| Crystal | Symmetry | Case | Theory | Remark | Result |
|---|---|---|---|---|---|
| LiRh | P-6m2 | (0001) biaxial strain, ε = -3% | DFT (r2SCAN) | - | density of states N(E) averaged over approximately EF ± 0.2 eV 0.634 states/eV per atom; Fermi velocity averaged over the Fermi surface 5.138 10⁵ m/s; strain energy Es 35.83 meV per atom; mean in-plane stress (negative in compression) -15.04 GPa |
| InN2P | P3m1 | - | DFT (PBEsol) | - | density of states N(E) averaged over approximately EF ± 0.2 eV 0.234 states/eV per atom; Fermi velocity averaged over the Fermi surface 4.866 10⁵ m/s |
| Cu2Pb2Th | P4/nmm | - | optB88-vdW | - | density of states N(E) averaged over approximately EF ± 0.2 eV 0.339 states/eV per atom |
| MgHf | R-3m | - | DFT-LDA | - | density of states N(E) averaged over approximately EF ± 0.2 eV 0.563 states/eV per atom; Fermi velocity averaged over the Fermi surface 4.150 10⁵ m/s |
| cubic ReO3 | Pm-3m | +0.5% biaxial strain in the (110) plane | TPSS | doubtful | density of states N(E) averaged over approximately EF ± 0.2 eV 0.228 states/eV per atom |
| TiCu | P-6m2 | at 1.5 GPa | DFT (PBEsol) | - | density of states N(E) averaged over approximately EF ± 0.2 eV 1.051 states/eV per atom; Fermi velocity averaged over the Fermi surface 2.977 10⁵ m/s |
| CuGaRe2 | P4/mmm | - | DFT (PBEsol) | - | density of states N(E) averaged over approximately EF ± 0.2 eV 0.705 states/eV per atom; Fermi velocity averaged over the Fermi surface 4.773 10⁵ m/s |
| VWC | Pmn21 | +1.6% uniaxial strain along [100], other dimensions held | DFT (PBEsol) | - | density of states N(E) averaged over approximately EF ± 0.2 eV 0.521 states/eV per atom; strain energy Es 4.828 meV per atom; uniaxial stress (tension positive) 7.982 GPa |